DFT results

At the RPBE level, B1 indium nitride (+1.5% biaxial strain in (001), no Poisson relaxation) shows a lowest zone-centre optic mode frequency (negative when imaginary) of 181.1 cm^-1.
At the r²SCAN+D3(BJ)-ATM level, Mo3P in I-42m (-1.5% uniaxial strain along [001]) (remark: doubtful: it includes the strain energy of another functional's geometry) shows an E_strain of 4.107 meV per atom.